Calculated properties

We ran PBEsol on a 4-atom Ti cluster on bare TiN(111), ending in Ti (lowest form found, unreacted with the surface) (remark: the same calculation in r2SCAN+rVV10 missed its lab check; includes a change of the slab's own moment; the slab's magnetism may be an artefact) and found that its binding energy per atom against isolated adatoms (positive if bound) is 0.50 eV, its energy to detach one atom as an isolated adatom is 0.78 eV, its energy per atom relative to the bulk metal is 0.38 eV, its binding energy per atom against free atoms (positive if bound) is 5.45 eV and its energy to split into adsorbed clusters of 2 and 2 atoms is 1.06 eV. When a 2-atom Ru cluster adsorbed on Cl-passivated Si(100)-2×1, one Cl bonded to every dimer atom (lowest-energy configuration found, surface reaction allowed) is calculated with r2SCAN+rVV10 (remark: this method missed its lab check; an atom lies within the surface; may include a change of the surface itself; includes the cost of raising sunken adatoms to the surface; it reacts with the surface, and a lower structure may well be missing), the binding energy per atom against isolated adatoms (positive if bound) is 0.43 eV. When molybdenum cluster (n = 2) on a bare TaN(100) substrate in the distorted cubic phase (lowest total energy among the structures sampled, no cluster-surface reaction) is calculated with PBEsol (remark: the same calculation in r2SCAN+rVV10 missed its lab check; rests on an intact structure that is metastable against reacting with the surface; a soft, vacancy-free slab, unlike the real crystal), the binding energy per atom against isolated adatoms (positive if bound) is 0.89 eV, the energy to detach one atom as an isolated adatom is 1.78 eV, the energy per atom relative to the bulk metal is 2.33 eV and the binding energy per atom against free atoms (positive if bound) is 4.79 eV. We ran r2SCAN+rVV10 on 2-atom manganese cluster on the (0001) surface of ruthenium (lowest total energy among the structures sampled, no cluster-surface reaction) (remark: this method missed its lab check) and found that its binding energy per atom against isolated adatoms (positive if bound) is 0.00 eV, its energy to detach one atom as an isolated adatom is 0.00 eV and its binding energy per atom against free atoms (positive if bound) is 3.65 eV.